{"compound": "Zr2VSe6", "system": "free-standing 2D crystal", "method": "r²SCAN+D3(BJ)-ATM", "work function [eV]": 5.9}
{"compound": "orthorhombic CrCoB (110) surface", "space_group": "Fmmm, No. 69", "system": "3.5 Å thick film", "method": "r2SCAN meta-GGA", "remark": "doubtful: differences from other cells or methods may come from unequal k-meshes, smearings or other settings", "largest spin moment on one atom [μB]": 2.966}
{"compound": "monoclinic Ba2GeSe4", "space_group": "P2_1/m, No. 11", "system": "tellurium substituting for selenium (Te_{Se}) (site 2 of 3), 1 out of 16", "method": "r²SCAN+D3(BJ)", "remark": "doubtful: it includes the strain energy of another functional's geometry", "substitution energy [eV]": 0.6}
{"compound": "tetragonal VCr4Ir5", "space_group": "P4/mmm, No. 123", "method": "MACE-MPA-0 (machine-learned potential)", "shear modulus (Hill average) [GPa]": 159.5, "Young's modulus (Hill average) [GPa]": 397.5, "elastic constant C11 [GPa]": 488.0, "elastic constant C12 [GPa]": 88.45, "elastic constant C13 [GPa]": 184.4, "elastic constant C33 [GPa]": 464.9}
{"compound": "monoclinic Ga4NP2As (010) surface", "space_group": "Cm, No. 8", "system": "5.6 Å thick film", "method": "r²SCAN+D4", "ionization potential [eV]": 5.5}
{"compound": "Mg5Cu", "system": "(10-10)-cut slab, ~9 Å thick ({11-20} of the parent hexagonal lattice)", "method": "DFT (PBEsol)", "density of states within about 0.2 eV of the Fermi level [states/eV per atom]": 0.459}
{"compound": "Mg2YGa4", "space_group": "C2/c", "method": "DFT-LDA", "density of states within about 0.4 eV of the Fermi level [states/eV per atom]": 0.409}
{"compound": "orthorhombic V4AlC2", "space_group": "Cmcm, No. 63", "system": "selenium substituting for carbon (Se_{C}), 1 out of 12", "method": "r²SCAN+SOC", "density of states within about 0.4 eV of the Fermi level [states/eV per atom]": 0.633}
{"compound": "Fr2PtCl6", "space_group": "Fm-3m", "system": "Se substituting for Cl, 1 in 24", "method": "BEEF-vdW", "net spin moment of the cell [μB]": 1, "largest spin moment on one atom [μB]": 0.516}
{"compound": "triclinic La3SnO3", "space_group": "P-1, No. 2", "system": "sulfur substituting for oxygen (S_{O}) (site 3 of 3), 1 out of 12", "method": "optB88-vdW", "remark": "doubtful", "density of states within about 0.4 eV of the Fermi level [states/eV per atom]": 0.239}
{"compound": "orthorhombic Nb5Bi (100) surface", "space_group": "Cmmm, No. 65", "system": "6.9 Å thick film", "method": "rMS-RPBEl", "work function [eV]": 4.3}
{"compound": "monoclinic Zr3Nb2N5 (100) surface", "space_group": "C2/m, No. 12", "system": "4.6 Å thick film", "method": "DFT (PBEsol)", "work function [eV]": 4.4}
{"compound": "SrCaMgP2", "space_group": "Cmc21", "method": "DFT (PBEsol)", "remark": "doubtful", "mean electronic relative permittivity": 8.347, "long-wavelength refractive index (mean over directions)": 2.889}
{"compound": "monoclinic Ag2AlTe3", "space_group": "Cc, No. 9", "system": "neutral tellurium vacancy (V_{Te}) (site 3 of 3), 36-site supercell, all Δμ = 0 relative to the elemental phases", "method": "mBEEF", "remark": "doubtful: it includes the strain energy of another functional's geometry", "defect formation energy [eV]": 1.4}
{"compound": "monoclinic KNa2H3Cl6", "space_group": "C2/m, No. 12", "method": "rSCAN", "remark": "doubtful: it includes the strain energy of another functional's geometry", "energy of formation [eV per atom]": -1.3}
{"compound": "monoclinic Rb2Cu2Mn2Te3S", "space_group": "C2, No. 5", "method": "DFT-LDA", "remark": "not the ground state", "net moment [μB per atom]": 1.0}
{"compound": "tetragonal WPt8", "space_group": "I4/mmm, No. 139", "method": "DFT (PBEsol)", "elastic constant C33 [GPa]": 396.4, "elastic constant C44 [GPa]": 123.5, "Poisson's ratio (Hill average)": 0.351, "longitudinal speed of sound in a polycrystal [km/s]": 4.457, "transverse speed of sound in a polycrystal [km/s]": 2.136, "elastic Debye temperature [K]": 289.8}
{"compound": "monoclinic V5S8", "space_group": "C2/m, No. 12", "system": "gallium substituting for sulfur (Ga_{S}) (site 2 of 3), 12.5% Ga substitution", "method": "r2SCAN meta-GGA", "remark": "doubtful", "density of states within about 0.4 eV of the Fermi level [states/eV per atom]": 0.353, "net spin moment of the cell [μB]": 0.023, "largest spin moment on one atom [μB]": 1.902}
{"compound": "monoclinic Ca2RuIrO6", "space_group": "C2/m, No. 12", "method": "r2SCAN meta-GGA", "remark": "doubtful: the run may have ended in a false, metastable or unconverged electronic or spin state", "net moment [μB per atom]": 0.2}
{"compound": "W3Mo2S10", "system": "neutral sulfur vacancy (V_{S}) (site 4 of 5) in a sheet, 30-site supercell, all Δμ = 0 relative to the elemental phases", "method": "DFT (PBEsol)", "defect formation energy [eV]": 3.1}
{"compound": "hexagonal Ti6MnP2", "space_group": "P-62m, No. 189", "method": "DFT (PBEsol)", "bulk modulus [GPa]": 161}
{"compound": "orthorhombic NbPtCu2Ni2", "space_group": "Imm2, No. 44", "method": "SevenNet-0 (machine-learned potential)", "energy of formation [eV per atom]": -0.3}
{"compound": "monoclinic FePS", "space_group": "P2_1/c, No. 14", "system": "silicon substituting for phosphorus (Si_{P}), 25% Si substitution", "method": "OFR2", "remark": "doubtful: the moment doesn't fit the electron count, so bands are partly filled on this k-mesh", "net spin moment of the cell [μB]": 0.875, "largest spin moment on one atom [μB]": 0.676}
{"compound": "monoclinic NiPd5C2", "space_group": "C2, No. 5", "method": "PET-OMat-S (machine-learned potential)", "energy of formation [eV per atom]": 0.1}